1. Na₄SrBi₂ (space group #166): DFT-HSE06 theoretical band gap 0.4 eV
2. Fe2P-type BaI₂: DFT-HSE06 theoretical band gap 4.0 eV
3. LiPbSeBr (space group #129): DFT-HSE06 theoretical band gap 1.5 eV
4. SbTeI (space group R3m), start: r²SCAN: GW (G0W0@r2SCAN) theoretical band gap 1.3 eV; vs measured: SbTeI (phase not stated): optical gap 1.25 eV (along c, E parallel to c)